Calculated properties

## WCo2Ir (Ama2)
r²SCAN results
Bader partial charge averaged over W sites: 0.96 e
Bader partial charge averaged over Co sites: -0.03 e
Bader partial charge averaged over Ir sites: -0.89 e